First-principles data

| crystal | symmetry | case | functional | remark | result |
|---|---|---|---|---|---|
| MoO2Br2 adsorbed on Mo(110) precovered with 23.2 B per nm² | - | 1.12 nm² cell | rev-vdW-DF2 | this method missed its lab check on clean surfaces; it may split as it lands; it binds differently on the clean surface | weakening of adsorption relative to the clean surface (positive if weaker) 4.91 eV |
| interstitial H near the interface of HfO2/SiO2 on Si(110) | - | 2.7 Å into the amorphous SiO2 from interface 3, the second interface of SiO2 with HfO2, bonded to 1 O at charge +1, bonded to 1 Hf at charge -1 | TASK | one site in one model; shallow levels aren't counted; its depth differs with its charge | stable charge state q for E_F = E_V (Si) 1 e; q at E_F = E_CBM of Si -1 e |
| Rh | Fm-3m | substitutional Nb solute on the Rh site at a coherent (111) twin boundary | DFT (r2SCAN) | - | net atomic charge of Nb from Bader analysis, site nearest the fault plane 1.50 e; d_min(Nb–X) at the site nearest the fault plane, X = any neighboring atom 2.683 Å; Bader charge on Nb in the bulk-like region far from the fault 1.51 e; d_NN(Nb) far from the fault 2.682 Å; relaxation volume Ω_rel in the bulk-like region distant from the fault 3.4 Å3 |
| amorphous Rh65C35 | - | melt-quenched | DFT (PBEsol) | some light atoms bonded to each other; a learned potential made the glass | density of states at the Fermi energy N(E_F) 0.68 states/(eV atom) |
| surface reaction Co(CH2CHCH2)(CO)_ads → Co(CO)_ads + CH2CHCH2_ads at the Co/Si-terminated (110) surface of CoSi2 | - | - | optB88-vdW//rev-vdW-DF2 | the same calculation in rev-vdW-DF2 missed its lab check; a much lower path may exist | reaction barrier measured from the adsorbed reactant 1.37 eV |
| dimerized (100) face of Si0.5Ge0.5 (2×1 reconstruction, every dimer atom singly H-terminated) | - | reaction Si-H* + SiH4 → Si-SiH3* + H2, supercell area of 1.22 nm² | HSE06-D3(BJ)//r²SCAN+rVV10 | not checked against measurements; one random arrangement of the alloy; other bonds change too | reaction energy before product desorption, relative to the separated reactants -0.33 eV; ΔE_r for non-interacting reactants going to non-interacting products -0.28 eV; by-product desorption energy 0.05 eV |
| the reaction cyclo[C(CH(CH2)(CH3))CHCC(CH3)(O)CHCH]* + O* → cyclo[C(CH(CH2)2)CHCC(CH3)(O)CHCH]* + OH* on Ru(10-15) | - | - | harmonic transition-state theory on RPBE//rev-vdW-DF2 | - | log10(k_f/s⁻¹) at 200 °C, per site at unit coverages -10.0; log10(k_f/s⁻¹) at 300 °C, per site at unit coverages -6.1; log10(k_f/s⁻¹) at 400 °C, per site at unit coverages -3.4; log10 of the reverse reaction rate per site in s⁻¹ at unit coverages and 300 °C 0.2 |
| aqueous cleavage of the Si-N bond of Si(NH2)3-NHSiH3 (a cluster model of silicon nitride) by NH2OH (by its O) | - | 3 additional explicit water molecules, 1 M etchant, associative mechanism | ωB97M-V/SMD//B3LYP-D4 | this method missed its lab check | electronic energy of the product complex relative to the isolated reactants -99.8 kJ mol⁻¹ |
| amorphous InGaZnO4 (cooled at 270 K/ps) | - | O atom (bonded to 3 In; 3.24 Å from the defect) at an O vacancy (charge 0; the missing O was bonded to 1 In, 1 Ga and 2 Zn; nearest metals Ga at 1.7 Å, In at 1.8 Å, Zn at 2.5 Å, Zn at 2.6 Å and Ga at 3.4 Å) | DFT (r2SCAN) | such values missed their lab check; a learned potential made the glass | ¹⁷O quadrupole coupling C_Q (eQV_zz/h) 3.23 MHz; EFG asymmetry parameter η 0.69 |
| monoclinic-phase HfO2(001) capacitor with TaN(001) electrodes | - | Ta atom (bonded to 5 N at 2.29 to 2.37 Å, 1 Ta at 2.82 Å and 1 Hf at 3.16 Å; in the electrode's outer plane) in a stack | LAK ΔSCF on r²SCAN geometries | atoms' shifts narrowly missed their lab check; one small model of the interface; the stack has a lower, rebuilt form | Ta 4f BE shift vs. TaF5(g) (solid from E_F, gas from E_vac) -12.19 eV; E_B(Ta 4f) − mean E_B(Ta 4f, electrode interior) -0.32 eV |
| the gas-phase reaction Ir(thd)(C2H4)2 + NH3 → Ir(NH2)(C2H4)2 + Hthd | - | thd: 2,2,6,6-tetramethyl-3,5-heptanedionato | ωB97M-V//PBE0-D3(BJ) | not checked against measurements | ΔH(298 K) of reaction 172.1 kJ mol⁻¹; ΔG_rxn at 298 K and 1 bar 153 kJ mol⁻¹; ΔG_rxn at 500 K and 1 bar 140 kJ mol⁻¹; ΔG_rxn at 700 K and 1 bar 125 kJ mol⁻¹ |
| amorphous mixed oxide of indium, gallium and zinc in the atomic proportions 2:1:2 | - | O atom (bonded to 3 In; 2.75 Å from the defect) at an O vacancy holding two H (charge 0; as two H on metals; the missing O was bonded to 3 In and 1 Ga; nearest metals Ga at 1.9 Å, In at 2.3 Å, In at 2.6 Å, In at 2.6 Å and Ga at 3.3 Å) | DFT (r2SCAN) | not checked against measurements; a learned potential made the glass; with the core hole its sign may differ | O 1s XPS binding energy shift (initial-state approximation) referenced to the mean of all O sites in the defect-free film -0.22 eV; initial-state O 1s core-level binding energy shift relative to the same atom in the defect-free structure 0.24 eV |
| monoclinic HfO2 | - | Au_{i} defect, in the q = +1 charge state | DFT (r2SCAN) | - | Bader charge on a single O atom at 4.5 Å from the defect centre -1.34 e |
| gas-phase reaction Al(N(CH3)2)2(dmap) → Al(CH3NCH2CH(CH3)O)(N(CH3)2)2 + CH3 | - | dmap: 1-dimethylamino-2-propoxide | rev-vdW-DF2//PBE0-D3(BJ) | not checked against measurements | enthalpy change for the reaction at 298 K 266.1 kJ mol⁻¹ |
| Si (Fd-3m) doped with 1.56 at.% substitutional Tl (7.7×10²⁰ cm⁻³) | - | periodic charge-neutral doping, pristine r2SCAN lattice constants, SOC not included | LAK on r²SCAN geometries | not checked against measurements | depth of the Fermi level below the VBM (pristine host, same hole density, compensating jellium) 0.254 eV |
| fluorinated (111) facet of bixbyite In2O3 carrying 3.4 F per square nanometre | - | reaction In* + 3 F* + 3 SiBr4(g) → In vacancy + InBr3(g) + 3 SiFBr3(g) at a top In atom (originally bonded to 3 O and 3 F), cell area 1.78 nm² | HSE06-D3(BJ)//r²SCAN+rVV10 | r2SCAN+rVV10 missed its lab check on which materials etch | overall reaction energy per atom removed 2.15 eV |
| amorphous SiO2 with 4.1 OH per nm² | - | band of the torsion of OH bonded to Si (mixed with the bend of OH bonded to Hf and Si; one mode per cell) at the reacting site before the step O-H* + (O)2HfCl2* → (O)3HfCl* + HCl (earlier: HfCl4 binds at O-H and loses Cl as HCl, then the grafted group loses Cl as HCl to another O-H), 1.5 nm² cell | DFT (PBEsol) | not checked against measurements; one small patch, and a learned potential made the glass | IR intensity per cell with the field normal to the surface 0.0 km/mol |
| TiSi2 | Fddd | C54 crystal, b axis shortest and c longest, [100](001) shear loading, all stresses but the applied shear relaxed | DFT (PBEsol) | not checked against measurements | engineering shear strain γ_m corresponding to the stress maximum 24.5 % |
| isolated system of one neutral iron atom and one neutral cobalt atom | - | b = 0 trajectory on the lowest electronic state found, as a function of relative translational energy | scalar-relativistic MP2 | not checked against measurements | r_min at 100 eV 0.901 Å; r_min at 1000 eV 0.517 Å; r_min at 3000 eV 0.3649 Å |
| P21/c monoclinic phase of HfO2 with Gd dopants at 6.25% of cation sites and charge-neutralizing O vacancies at 1.56% of sites | - | +1% biaxial strain relative to the polar phase's (001) plane, lowest-energy orientation for this phase, one Hf30Gd2O63 SQS cell | r²SCAN+rVV10 | - | calculated density 9.915 g/cm3; effective polar phonon wavenumber 333 1/cm |
| the transition state of the gas-phase reaction HfCp2Cl2 + cyclo[CH2SiH2CH2SiH2] → Hf(CH2SiH2CH2SiH2Cl)Cp2Cl | - | singlet path; second reactant: a molecular model of a carbosilane ring of two Si; surface modeled: a low-k organosilicate | ωB97X-D3(BJ) | another of the model's groups binds in the highest saddle, which may lie too low | interatomic distance R(Si-Cl) of the incipient bond 2.25 Å; Mayer bond order of the forming Si-Cl bond 0.73 |
| gas-phase dissociative ionization e⁻ + Hf(NHMe)(OMe)3 → Hf(OMe)3⁺ + NHMe + 2 e⁻ | - | - | ωB97M-V//ωB97X-D3(BJ) | not checked against measurements | thermodynamic threshold (T = 0 K) 10.12 eV |
| the reaction Ni(acac)2(g) + Si2H6(g) → NiSi2(s) + 2 CH3C(O)CHCCH2(g) + 2 H2(g) + 2 H2O(g) | - | acac: acetylacetonate | ωB97M-V with measured sublimation enthalpies and rev-vdW-DF2's formation energy of the solid | this method missed its lab check | reaction enthalpy ΔH at T = 298 K 1.37 eV |
| polar orthorhombic (Pca21) HfO2 with Ba on 3.12% of the cation sites and compensating vacancies on 1.56% of the O sites | - | +1% biaxial strain relative to the polar phase's (111) plane, lowest-energy orientation for this phase, one Hf31BaO63 SQS cell | DFT (PBEsol) | not checked against measurements | ΔE relative to the polar Pca2_1 film 0.0 meV per formula unit |